compound, system, functional, largest Cl-V-O angle [degrees]
gaseous VCl3(OEt), name: trichloro(ethoxo)vanadium, ωB97X-D3(BJ), 117